According to r2SCAN meta-GGA, Ca2TiSnSi2O10 (P-1) has a √⟨u²⟩ per Cartesian component for Ca at 0 K of 0.056 Å, a √⟨u²⟩ per Cartesian component for Ti at 0 K of 0.039 Å, a √⟨u²⟩ per Cartesian component for Sn at 0 K of 0.030 Å, a √⟨u²⟩ per Cartesian component for Si at 0 K of 0.040 Å and a √⟨u²⟩ per Cartesian component for O at 0 K of 0.055 Å.

According to r2SCAN meta-GGA, Ca5Al2Si2N8 (Pbcn) has a √⟨u²⟩ per Cartesian component for Ca at 0 K of 0.048 Å, a √⟨u²⟩ per Cartesian component for Al at 0 K of 0.042 Å, a √⟨u²⟩ per Cartesian component for Si at 0 K of 0.040 Å and a √⟨u²⟩ per Cartesian component for N at 0 K of 0.055 Å.

At the r2SCAN meta-GGA level, VS (Cmcm) shows a √⟨u²⟩ per Cartesian component for V at 0 K of 0.043 Å and a √⟨u²⟩ per Cartesian component for S at 0 K of 0.046 Å.

According to r2SCAN meta-GGA, La2O(CN2)2 (C2/c) has a √⟨u²⟩ per Cartesian component for La at 0 K of 0.034 Å, a √⟨u²⟩ per Cartesian component for C at 0 K of 0.058 Å, a √⟨u²⟩ per Cartesian component for O at 0 K of 0.059 Å and a √⟨u²⟩ per Cartesian component for N at 0 K of 0.065 Å.

At the r2SCAN+rVV10 level, the indium gallium phosphide In7GaP8 (F-43m) shows a √⟨u²⟩ per Cartesian component for In at 0 K of 0.041 Å, a √⟨u²⟩ per Cartesian component for Ga at 0 K of 0.044 Å and a √⟨u²⟩ per Cartesian component for P at 0 K of 0.049 Å.

According to r2SCAN meta-GGA, the lithium niobium oxide Li3NbO4 (P2/c) has a √⟨u²⟩ per Cartesian component for Li at 0 K of 0.090 Å, a √⟨u²⟩ per Cartesian component for Nb at 0 K of 0.034 Å and a √⟨u²⟩ per Cartesian component for O at 0 K of 0.055 Å.

At the r2SCAN+rVV10 level, CsAgBr2 (P4/nmm) shows a √⟨u²⟩ per Cartesian component for Cs at 0 K of 0.054 Å, a √⟨u²⟩ per Cartesian component for Ag at 0 K of 0.054 Å and a √⟨u²⟩ per Cartesian component for Br at 0 K of 0.060 Å.

According to r2SCAN meta-GGA, inverse spinel Zn2SnO4 (Imma) has a √⟨u²⟩ per Cartesian component for Zn at 0 K of 0.041 Å, a √⟨u²⟩ per Cartesian component for Sn at 0 K of 0.031 Å and a √⟨u²⟩ per Cartesian component for O at 0 K of 0.053 Å.

According to r2SCAN meta-GGA, the platinum telluride Pt2Te (P6_3/mmc) has a √⟨u²⟩ per Cartesian component for Pt at 0 K of 0.031 Å and a √⟨u²⟩ per Cartesian component for Te at 0 K of 0.035 Å.

At the r2SCAN meta-GGA level, GeSi (P-3m1) shows a √⟨u²⟩ per Cartesian component for Ge at 0 K of 0.040 Å and a √⟨u²⟩ per Cartesian component for Si at 0 K of 0.049 Å.

At the r2SCAN+rVV10 level, the barium silver hafnium selenide Ba2Ag2HfSe5 (C2/m) shows a √⟨u²⟩ per Cartesian component for Ag at 0 K of 0.054 Å, a √⟨u²⟩ per Cartesian component for Ba at 0 K of 0.040 Å, a √⟨u²⟩ per Cartesian component for Hf at 0 K of 0.036 Å and a √⟨u²⟩ per Cartesian component for Se at 0 K of 0.044 Å.

According to r2SCAN+rVV10, Ba2ZnPN (P21/m) has a √⟨u²⟩ per Cartesian component for Ba at 0 K of 0.040 Å, a √⟨u²⟩ per Cartesian component for Zn at 0 K of 0.045 Å, a √⟨u²⟩ per Cartesian component for P at 0 K of 0.056 Å and a √⟨u²⟩ per Cartesian component for N at 0 K of 0.067 Å.

According to r2SCAN meta-GGA, CuH (P63mc) has a √⟨u²⟩ per Cartesian component for Cu at 0 K of 0.057 Å and a √⟨u²⟩ per Cartesian component for H at 0 K of 0.130 Å.

At the r2SCAN+U level, Dy2Co(SO4)2(TeO3)2 (P-1) shows a √⟨u²⟩ per Cartesian component for Dy at 0 K of 0.032 Å, a √⟨u²⟩ per Cartesian component for Co at 0 K of 0.041 Å, a √⟨u²⟩ per Cartesian component for Te at 0 K of 0.034 Å, a √⟨u²⟩ per Cartesian component for S at 0 K of 0.042 Å and a √⟨u²⟩ per Cartesian component for O at 0 K of 0.061 Å.

According to r2SCAN+rVV10, chalcopyrite AgInTe2 has a √⟨u²⟩ per Cartesian component for Ag at 0 K of 0.055 Å, a √⟨u²⟩ per Cartesian component for In at 0 K of 0.045 Å and a √⟨u²⟩ per Cartesian component for Te at 0 K of 0.043 Å.

At the r2SCAN meta-GGA level, the calcium hafnium vanadium oxide CaHfV2O8 (I-4m2) shows a √⟨u²⟩ per Cartesian component for Ca at 0 K of 0.044 Å, a √⟨u²⟩ per Cartesian component for Hf at 0 K of 0.029 Å, a √⟨u²⟩ per Cartesian component for V at 0 K of 0.036 Å and a √⟨u²⟩ per Cartesian component for O at 0 K of 0.060 Å.